First-principles data

| Formula | Symmetry | Method | Mean longitudinal polar phonon [meV] |
|---|---|---|---|
| NaCd4P3 | R-3m, #166 | r2SCAN | 21 |
| Bi2Ge2O7 | C2/m, #12 | r2SCAN | 53 |
| BaGe2 (barium digermanide) | Pnma, #62 | r2SCAN | 14 |
| CuCo4InSe8 | F-43m, #216 | r2SCAN | 20 |
| Ga2SbP | P-4m2 | r2SCAN+rVV10 and r2SCAN | 38 |
| Mg3NF3 | Pm-3m, #221 | r2SCAN | 73 |
| Tl2S5 (thallium pentasulfide) | P212121, #19 | r2SCAN+rVV10 and r2SCAN | 14 |
| half-Heusler NbIrGe | F-43m | r2SCAN | 33 |
| NaCuO2 | C2/m | r2SCAN | 55 |
| Pb3Zr2TiO9 | Cm, #8 | r2SCAN | 56 |
| Be2(BO3)F | R-3c, #167 | r2SCAN | 122 |
| Mo2TeSe3 | P3m1, #156 | r2SCAN+rVV10 and r2SCAN | 30 |
| CaLaAsTe | R3m, #160 | r2SCAN+rVV10 and r2SCAN | 25 |
| RbCdAuS2 | Pcca, #54 | r2SCAN+rVV10 and r2SCAN | 19 |
| GeB4O7 | Pmn21 | r2SCAN | 84 |
| YWN3 | Ama2, #40 | r2SCAN | 64 |